We ran LDA on the (11-20) surface of KZnP (P63/mmc) (10.1 Å film) and found that its ionization potential (IP) is 4.2 eV.
When a film with its surfaces parallel to the (001) planes of Se2Ti (thickness ≈ 8 Å, S substituted for the outermost Se) is calculated with MGGAC, the ionization potential (IP) is 6.0 eV.
We ran r2SCAN on the (100) facet of F3InMn (C2/m) (film thickness 16.2 Å) (remark: not the ground state) and found that its ionization potential (IP) is 4.7 eV.
We ran HISS on the (010) facet of ordered In0.2Ga0.8As0.8Sb0.2 (Cm) (film thickness 8.2 Å) and found that its ionization potential (IP) is 5.5 eV.